Computed values

## monoclinic Sn5O6 (#14), ε_[001] = -2%, uniaxial
MACE-MPA-0+D3(BJ) (machine-learned potential) results
energy relative to the unstrained structure: 1.370 meV/atom
applied uniaxial stress (σ > 0 for tension): -1.252 GPa